Computed values

Task: estimate the r2SCAN+U result for Mg2VO4 in I4_1/amd.
Answer: α_V/3 at 100 K 1.1 ppm/K, α_V/3 at 200 K 4.8 ppm/K, α_V/3 at 300 K 6.9 ppm/K, α_V/3 at 400 K 8.0 ppm/K, α_V/3 at 500 K 8.6 ppm/K and α_V/3 at 700 K 9.2 ppm/K

Q: What does DFT (r2SCAN) give for In3GaO6 in Ia-3?
A: The α_V/3 at 100 K is 2.7 ppm/K, the α_V/3 at 200 K is 5.9 ppm/K, the α_V/3 at 300 K is 7.5 ppm/K, the α_V/3 at 400 K is 8.2 ppm/K, the α_V/3 at 500 K is 8.7 ppm/K and the α_V/3 at 700 K is 9.1 ppm/K.